trigonal InBP2 (space group P3m1) by r2SCAN+SOC -> electronic density of states near the Fermi level (within about 0.2 eV) 0.060 states/eV per atom
rhombohedral CoNiSi4(11-20) surface (space group R-3m), 5.6 Å thick film by PBE -> electronic density of states near the Fermi level (within about 0.2 eV) 0.571 states/eV per atom
C40 TaSi2 by LDA -> electronic density of states near the Fermi level (within about 0.2 eV) 0.338 states/eV per atom
PtGe2 (space group Pnnm) by PBE -> electronic density of states near the Fermi level (within about 0.2 eV) 0.384 states/eV per atom
YNi, film, in (001) orientation,, roughly 11 Å in thickness, outermost Ni sites occupied by Si by PW91 -> electronic density of states near the Fermi level (within about 0.2 eV) 0.840 states/eV per atom
HfZrN2 (space group P4/mmm) by PBEsol -> electronic density of states near the Fermi level (within about 0.2 eV) 0.308 states/eV per atom, Fermi velocity averaged over the Fermi surface 10.12 10⁵ m/s, G_Hill 165.4 GPa, Young's modulus E in the Hill approximation 414.5 GPa, single-crystal elastic constant C11 491.7 GPa, single-crystal elastic constant C12 228.7 GPa
CuAgInSn (space group P3m1), (11-20) surface, 4.3 Å film by PBEsol -> electronic density of states near the Fermi level (within about 0.2 eV) 0.722 states/eV per atom
B2 CoFe(110) surface (space group Pm-3m), 6.0 Å thick film by LDA -> electronic density of states near the Fermi level (within about 0.2 eV) 0.886 states/eV per atom, spin polarization P close to the Fermi level -55.06 %, maximum local spin moment 2.744 μ_B
tetragonal LiFeP(100) surface (space group P4/nmm), 3.7 Å thick film by r2SCAN (remark: doubtful) -> electronic density of states near the Fermi level (within about 0.2 eV) 0.714 states/eV per atom
orthorhombic IrNiGe2(100) surface (space group Pmn2_1), 3.6 Å thick film by LDA -> electronic density of states near the Fermi level (within about 0.2 eV) 0.739 states/eV per atom
MoPI (space group P63mc), sheet, 1 layer by rev-vdW-DF2 -> electronic density of states near the Fermi level (within about 0.2 eV) 0.900 states/eV per atom
NbC, film, in (0001) orientation,, roughly 9 Å in thickness, outermost Nb sites occupied by Al by PBEsol -> electronic density of states near the Fermi level (within about 0.2 eV) 0.267 states/eV per atom
La2Ni2I (space group P-6m2), (11-20) surface, 6.1 Å film by PBEsol -> electronic density of states near the Fermi level (within about 0.2 eV) 1.047 states/eV per atom
Ta2GaC, film, in (10-10) orientation,, approximately 8 Å thick, indexed in the ordered unit cell, with Mg on the outermost Ga sites by PBEsol -> electronic density of states near the Fermi level (within about 0.2 eV) 0.585 states/eV per atom
orthorhombic NbMoSe4 (space group Pmma), atomically thin sheet, 4 ML by PBE+rVV10L (remark: doubtful: the cell may not be fully relaxed) -> electronic density of states near the Fermi level (within about 0.2 eV) 0.621 states/eV per atom
monoclinic Ni3Sn2Sb2(001) surface (space group C2/m), 15.3 Å thick film by r2SCAN -> electronic density of states near the Fermi level (within about 0.2 eV) 0.471 states/eV per atom